According to ωB97M-V//ωB97X-D3(BJ), the gas-phase dissociative ionization e⁻ + HfCl4(OMe2) → HfCl3(OMe2)⁺ + Cl + 2 e⁻ (remark: not checked against measurements) has a thermochemical threshold energy at 0 K of 10.70 eV.
At the PBE0-D3(BJ)//ωB97X-D3(BJ) level, gas-phase negative ion formation via e⁻ + CF₃NO → CF₂NO⁻ + F (parent molecule: trifluoronitrosomethane) (remark: not checked against measurements) shows a thermochemical threshold energy at 0 K of 2.12 eV.
According to r2SCAN-D4//ωB97X-D3(BJ), the reaction AlH₂(NCO)(g) + e⁻ → AlH₂(g) + NCO⁺(g) + 2e⁻ (remark: not checked against measurements) has a thermochemical threshold energy at 0 K of 16.88 eV.
At the ωB97M-V//ωB97X-D3(BJ) level, the gas-phase dissociative electron attachment e⁻ + PhCHO → C7H5O (SMILES O=[C]c1ccccc1) + H⁻ (parent molecule: benzaldehyde) (remark: not checked against measurements) shows a thermochemical threshold energy at 0 K of 3.08 eV.